First-principles data

Within r2SCAN+SOC, monoclinic W$_{2}$NiP$_{3}$ in C2/m, No. 12 is found to have a DOS within ~0.4 eV of E$_{F}$ of 0.415 states/eV per atom.

Within r²SCAN, rhombohedral Hf$_{5}$Al$_{2}$N$_{3}$ in R-3m, No. 166 is found to have a DOS within ~0.4 eV of E$_{F}$ of 0.312 states/eV per atom.

Within r²SCAN, tetragonal SrIn$_{6}$Ga$_{2}$ in P4/mmm, No. 123 is found to have a DOS within ~0.4 eV of E$_{F}$ of 0.405 states/eV per atom.

Within GGA-PBEsol, a Hf substitutional on Nb in tetragonal Zr$_{4}$NbC$_{5}$ in I4/mmm, No. 139 (site fraction 1/5) is found to have a DOS within ~0.4 eV of E$_{F}$ of 0.212 states/eV per atom.

Neutral interstitial vanadium in rhombohedral Mg$_{2}$VIn$_{3}$S$_{8}$ in R-3m, No. 166 (periodic cell with 28 atoms) was studied in WC, where its DOS within ~0.4 eV of E$_{F}$ equals 0.279 states/eV per atom, its spin polarization ratio near the Fermi energy equals 67.58 %, its total magnetization of the cell equals 7.002 Bohr magnetons and its highest spin magnetic moment among all atomic sites equals 2.243 Bohr magnetons.

A neutral Al monovacancy (next to 12 Al) in monoclinic TiAl$_{6}$ in C2/m, No. 12 (periodic cell with 56 atoms) was studied in vdW-DF-C09, where its DOS within ~0.4 eV of E$_{F}$ equals 0.640 states/eV per atom.

rhombohedral Ga$_{7}$Al$_{7}$O$_{12}$F$_{2}$ in R-3, No. 148 (two widely spaced dopants) was studied in r2SCAN+SOC, where its DOS within ~0.4 eV of E$_{F}$ equals 0.093 states/eV per atom.

Within GGA-PBEsol, tetragonal YbNi$_{2}$Si$_{2}$ in I4/mmm, No. 139 (remark: doubtful: the average over energy may be far from the value at the Fermi level itself, and can even change the other way) is found to have a DOS within ~0.4 eV of E$_{F}$ of 2.488 states/eV per atom.

A neutral Ga-on-Sn antisite (site 2 of 3) in Sr2Mg3GaSn4 in P-4m2 (30-atom cell) was studied in r²SCAN (remark: doubtful), where its DOS within ~0.4 eV of E$_{F}$ equals 0.271 states/eV per atom.

An Au substitutional on Pd (next to 4 Nb and 8 Pd) in tetragonal ScNbPd$_{6}$ in P4/mmm, No. 123 (site fraction 1/24) was studied in r²SCAN, where its DOS within ~0.4 eV of E$_{F}$ equals 0.533 states/eV per atom.

Within GGA-PBEsol, O substituting for N in K3N in P63/mcm (1 in 6) is found to have a DOS within ~0.4 eV of E$_{F}$ of 0.783 states/eV per atom.

A neutral V vacancy in Nb4VN5 in P-6m2 (40-atom cell) was studied in r2SCAN+rVV10, where its DOS within ~0.4 eV of E$_{F}$ equals 0.259 states/eV per atom, its spin polarization ratio near the Fermi energy equals 29.89 %, its total magnetization of the cell equals 1.744 Bohr magnetons and its highest spin magnetic moment among all atomic sites equals 0.580 Bohr magnetons.

F substituting for C in HfZrCS in P-6m2 (1 in 8) was studied in r2SCAN+SOC, where its DOS within ~0.4 eV of E$_{F}$ equals 0.286 states/eV per atom.

Within GGA-PBEsol, a P substitutional on Si (next to 1 Si and 3 Sn) in rhombohedral Si$_{2}$GeSn in R-3m, No. 166 (site fraction 1/16) is found to have a DOS within ~0.4 eV of E$_{F}$ of 0.184 states/eV per atom.

Within OFR2, neutral antisite Ca on the Pd sublattice (site 2 of 4) in tetragonal CaMg$_{2}$Pd$_{9}$ in P4/mmm, No. 123 (periodic cell with 24 atoms) is found to have a DOS within ~0.4 eV of E$_{F}$ of 0.672 states/eV per atom.

Within optPBE-vdW, a neutral H interstitial in trigonal Zr$_{6}$ZnSb$_{2}$ in P31m, No. 157 (periodic cell with 27 atoms) is found to have a DOS within ~0.4 eV of E$_{F}$ of 0.680 states/eV per atom.

A Mo substitutional on Hf in tetragonal HfTiAg$_{2}$ in P4mm, No. 99 (site fraction 1/8) was studied in r²SCAN, where its DOS within ~0.4 eV of E$_{F}$ equals 0.579 states/eV per atom.

A Cu substitutional on Mg in AlB2-type MgB$_{2}$ in P6/mmm, No. 191 (with 6.25% copper) was studied in optB88-vdW, where its DOS within ~0.4 eV of E$_{F}$ equals 0.229 states/eV per atom.

A neutral Ba monovacancy in monoclinic Ba$_{2}$ScP$_{2}$ in C2/c, No. 15 (periodic cell with 30 atoms) was studied in HSE03, where its DOS within ~0.4 eV of E$_{F}$ equals 0.525 states/eV per atom.

orthorhombic Co$_{6}$HfZr$_{2}$Si$_{6}$ in Fmmm, No. 69 was studied in GGA-PBEsol, where its DOS within ~0.4 eV of E$_{F}$ equals 0.564 states/eV per atom.

orthorhombic Ba$_{2}$AuCu in Amm2, No. 38 was studied in r2SCAN+D4, where its DOS within ~0.4 eV of E$_{F}$ equals 0.703 states/eV per atom.

Within LAK, neutral antisite Si on the Ge sublattice (4-fold site) in monoclinic GeSiC$_{3}$ in Cm, No. 8 (periodic cell with 30 atoms) is found to have a DOS within ~0.4 eV of E$_{F}$ of 0.104 states/eV per atom.

Substitutional Ir in cubic Fe in Fm-3m, No. 225 (site fraction 1/27) was studied in GGA-PBEsol (remark: doubtful), where its DOS within ~0.4 eV of E$_{F}$ equals 1.458 states/eV per atom, its spin polarization ratio near the Fermi energy equals -1.45 % and its highest spin magnetic moment among all atomic sites equals 1.433 Bohr magnetons.

tetragonal MgY$_{2}$ScC in P4/mmm, No. 123 was studied in GGA-PBEsol, where its DOS within ~0.4 eV of E$_{F}$ equals 0.920 states/eV per atom.